Crystal	Symmetry	Case	Method	Remark	Defect formation energy [eV]
TaVC (tantalum vanadium carbide)	P3m1, #156	neutral interstitial vanadium, 27-atom supercell, referenced to the pure elements	SevenNet-l3i5 (machine-learned potential)	-	2.70
ruthenium(IV) oxide	P4₂/mnm, #136	neutral V_{O}, 24-atom host supercell, Ru-rich regime	optB88-vdW	doubtful: it includes the strain energy of another functional's geometry	1.98
In₃AlP₃Sb	R3m, #160	neutral V_{Al}, 32-atom supercell, referenced to the pure elements	DFT (r2SCAN)	doubtful	3.74
W3MoS5Se3	P3m1	neutral Se-on-W antisite (site 2 of 3), 36-atom cell, from the pure elements	MACE-MPA-0+D3(BJ) (machine-learned potential)	-	4.35
intermetallic K₂Ga₃	I4/mmm, #139	neutral V_{Ga} (4-fold site), 30-atom host supercell, K-rich regime	PBE+D3(BJ)	doubtful: it includes the strain energy of another functional's geometry	1.02
Si₂GeN₄	P2₁/m, #11	neutral V_{Si} (site 2 of 2), 42-atom supercell, referenced to the pure elements	PBE+D3(BJ)	doubtful: it includes the strain energy of another functional's geometry	11.69
GaAl6BP8	P-42m	neutral P vacancy (next to 1 B), 32-atom cell, from the pure elements	PBEsol+D3(BJ)	doubtful: it includes the strain energy of another functional's geometry	3.62
Cd₂MgZnS₃Te	Pm, #6	neutral Cd_{Zn}, 32-atom supercell, referenced to the pure elements	r2SCAN+D4	doubtful: it includes the strain energy of another functional's geometry	0.34
HfTa4C5	Immm	neutral C interstitial, 30-atom cell, from the pure elements	DFT (r2SCAN)	doubtful: it includes the strain energy of another functional's geometry	4.94
ordered Ge₀.₃₇₅Si₀.₆₂₅	Pmm2, #25	neutral V_{Ge} (site 3 of 3), 32-atom host supercell, Ge-rich regime	MACE-MPA-0 (machine-learned potential)	-	2.58
VS2O8	R3	neutral O vacancy (site 3 of 8), 33-atom cell, from the pure elements	r2SCAN+D3(BJ)	doubtful: it includes the strain energy of another functional's geometry	2.27
YSc2In3N6	P3m1	neutral Sc vacancy (site 1 of 2), 36-atom cell, from the pure elements	DFT (PBE)	doubtful: it includes the strain energy of another functional's geometry	9.30
InAl₅N₆ (indium aluminum nitride)	Cm, #8	neutral V_{N} (site 6 of 6), 36-atom supercell, referenced to the pure elements	DFT (PBEsol)	-	4.57
ordered Hf₀.₅Zr₀.₅C	R3̄m, #166	neutral Oᵢ, 28-atom supercell, referenced to the pure elements	DFT (PBEsol)	doubtful	0.75
intermetallic AgAl	R3̄m, #166	neutral V_{Ag}, 32-atom host supercell, Al-rich regime	DFT (LDA)	doubtful: it includes the strain energy of another functional's geometry	0.89
ordered InP₀.₄As₀.₆	Imm2, #44	neutral Oᵢ, 30-atom supercell, referenced to the pure elements	r2SCAN+rVV10	doubtful: it includes the strain energy of another functional's geometry	-1.62